DFT results

Compound & Space group & Case & Theory & Result \\
\hline
PtAuAg2 & Pmm2 & Cu substituting for Ag (next to 6 Ag, 4 Au and 2 Pt), 1 in 16 & r²SCAN & a-axis lattice constant 2.818 Å; unit-cell edge length b 4.097 Å; c lattice constant 5.733 Å; average bond length at the dopant site (12 nearest neighbors) 2.826 Å; atomic volume change ΔΩ/Ω$_{0}$ -0.912 % \\
tetragonal Rh$_{2}$FeS$_{4}$ & I4$_{1}$/amd, tetragonal & In-for-Fe substitution (In$_{Fe}$), 1 out of 4 & SCAN+rVV10 & density of states N(E) averaged over approximately E$_{F}$ ± 0.4 eV 0.363 states/eV per atom; spin polarization near the Fermi level -51.90 %; net spin magnetization integrated over the cell 10.93 μB; maximum local spin moment 2.962 μB \\